When a slab cut parallel to the (111) plane of VK2Br6 (~12 Å thick, indexed on the ordered crystal's axes, outermost K replaced by Ag) is calculated with DFT-r2SCAN (remark: doubtful: the average over energy may be far from the value at the Fermi level itself, and can even change the other way), the D(E) averaged from about 0.2 eV below to about 0.2 eV above E_F is 0.503 states/eV per atom.
When SnAu2Sb (#166) is calculated with DFT-PBEsol, the D(E) averaged from about 0.2 eV below to about 0.2 eV above E_F is 0.463 states/eV per atom and the average Fermi velocity is 10.17 10⁵ m/s.
We ran rVV10 on SnIn(11-20) (#187) (slab thickness = 19.4 Å) (remark: doubtful) and found that its D(E) averaged from about 0.2 eV below to about 0.2 eV above E_F is 0.604 states/eV per atom.
When SnAuSb2(100) (#65) (slab thickness = 8.8 Å) is calculated with vdW-DF3-opt2 (remark: doubtful), the D(E) averaged from about 0.2 eV below to about 0.2 eV above E_F is 0.782 states/eV per atom.
When GaNiTi (#189) is calculated with DFT-r2SCAN, the D(E) averaged from about 0.2 eV below to about 0.2 eV above E_F is 0.551 states/eV per atom.
When WTa3HfC5(110) (#107) (slab thickness = 8.9 Å) is calculated with rev-vdW-DF2, the D(E) averaged from about 0.2 eV below to about 0.2 eV above E_F is 0.329 states/eV per atom.
We ran DFT (LDA) on WMoIrAg (Pmma) and found that its D(E) averaged from about 0.2 eV below to about 0.2 eV above E_F is 0.594 states/eV per atom.
We ran DFT-PBEsol on a slab cut parallel to the (100) plane of Sc5SbSe5 (approximately 12 Å thick, indexed in the unit cell of the ordered structure) and found that its D(E) averaged from about 0.2 eV below to about 0.2 eV above E_F is 0.503 states/eV per atom.
We ran rMGGAC on SnV (#139) and found that its D(E) averaged from about 0.2 eV below to about 0.2 eV above E_F is 0.784 states/eV per atom and its average Fermi velocity is 3.065 10⁵ m/s.
We ran DFT-PBEsol on CuAuSrGe2 (#119) and found that its D(E) averaged from about 0.2 eV below to about 0.2 eV above E_F is 0.318 states/eV per atom.
We ran DFT-r2SCAN on ZnAu2Y3 (#123) and found that its D(E) averaged from about 0.2 eV below to about 0.2 eV above E_F is 0.578 states/eV per atom.
When Ni2TiSc(110) (#123) (slab thickness = 8.5 Å) is calculated with BEEF-vdW, the D(E) averaged from about 0.2 eV below to about 0.2 eV above E_F is 0.916 states/eV per atom.
We ran r²SCAN+rVV10 on AlCo4W(10-10) (#164) (slab thickness = 4.0 Å) and found that its D(E) averaged from about 0.2 eV below to about 0.2 eV above E_F is 0.853 states/eV per atom, its spin polarization around the Fermi energy is -30.57 % and its maximum local spin moment is 2.024 Bohr magnetons.
We ran DFT-r2SCAN on ZnPt2Si2(110) (#12) (slab thickness = 12.4 Å) and found that its D(E) averaged from about 0.2 eV below to about 0.2 eV above E_F is 0.243 states/eV per atom.
When AlY(001) (#63) (slab thickness = 4.4 Å) is calculated with rev-vdW-DF2, the D(E) averaged from about 0.2 eV below to about 0.2 eV above E_F is 1.225 states/eV per atom.
We ran DFT-HSE06 on CuPt3Co2 (#123) and found that its D(E) averaged from about 0.2 eV below to about 0.2 eV above E_F is 0.407 states/eV per atom, its spin polarization around the Fermi energy is -40.79 % and its maximum local spin moment is 2.438 Bohr magnetons.
We ran DFT-PBEsol on InHf4MgN2(11-20) (#187) (slab thickness = 4.8 Å) and found that its D(E) averaged from about 0.2 eV below to about 0.2 eV above E_F is 0.690 states/eV per atom.
When AuNbZr2(110) (#123) (slab thickness = 9.7 Å) is calculated with DFT-PBEsol, the D(E) averaged from about 0.2 eV below to about 0.2 eV above E_F is 1.202 states/eV per atom.
We ran DFT-PBEsol on CoIr2Mo(100) (#139) (slab thickness = 5.7 Å) and found that its D(E) averaged from about 0.2 eV below to about 0.2 eV above E_F is 1.602 states/eV per atom, its spin polarization around the Fermi energy is -17.50 % and its maximum local spin moment is 1.390 Bohr magnetons.
When the (100) surface of CaCu9Cd2 (P4/mbm) (4.1 Å film) is calculated with DFT-PBEsol, the D(E) averaged from about 0.2 eV below to about 0.2 eV above E_F is 0.424 states/eV per atom.
We ran DFT-PBEsol on the (101) surface of Nb5AlSn2 (I4/mcm) (4.6 Å film) and found that its D(E) averaged from about 0.2 eV below to about 0.2 eV above E_F is 0.798 states/eV per atom.
When a 2D slab of NbTe2 (#194) (1-layer slab) is calculated with rVV10, the D(E) averaged from about 0.2 eV below to about 0.2 eV above E_F is 0.807 states/eV per atom.
When AuPd2La(001) (#51) (slab thickness = 13.7 Å) is calculated with SOGGA, the D(E) averaged from about 0.2 eV below to about 0.2 eV above E_F is 0.445 states/eV per atom.
We ran DFT-HSE06 on the (110) surface of CaPd2Sb (Pnma) (7.8 Å film) and found that its D(E) averaged from about 0.2 eV below to about 0.2 eV above E_F is 0.489 states/eV per atom.
We ran DFT (LDA) on a slab cut parallel to the (001) plane of PtCa2As2 (~10 Å thick, indexed on the ordered crystal's axes, outermost As replaced by P) and found that its D(E) averaged from about 0.2 eV below to about 0.2 eV above E_F is 0.591 states/eV per atom.
When Al3Rh(11-20) (#194) (slab thickness = 4.3 Å) is calculated with HISS (remark: doubtful), the D(E) averaged from about 0.2 eV below to about 0.2 eV above E_F is 0.238 states/eV per atom.
We ran HSEsol on AlAg(001) (#11) (slab thickness = 6.6 Å) (remark: doubtful) and found that its D(E) averaged from about 0.2 eV below to about 0.2 eV above E_F is 0.195 states/eV per atom.
When Ir3Ba2O8(110) (#12) (slab thickness = 11.1 Å) is calculated with DFT (LDA), the D(E) averaged from about 0.2 eV below to about 0.2 eV above E_F is 0.514 states/eV per atom.
When WTa10(100) (#12) (slab thickness = 17.5 Å) is calculated with DFT-PBEsol, the D(E) averaged from about 0.2 eV below to about 0.2 eV above E_F is 1.131 states/eV per atom.
We ran HISS on Ga2GeBi (I-42d) and found that its D(E) averaged from about 0.2 eV below to about 0.2 eV above E_F is 0.439 states/eV per atom.
We ran DFT-r2SCAN on a slab cut parallel to the (10-10) plane of VMoC2 (~10 Å thick, outermost C replaced by Si) and found that its D(E) averaged from about 0.2 eV below to about 0.2 eV above E_F is 0.815 states/eV per atom.
When Al2Ru3Ti(101) (#123) (slab thickness = 11.4 Å) is calculated with GAM, the D(E) averaged from about 0.2 eV below to about 0.2 eV above E_F is 0.669 states/eV per atom.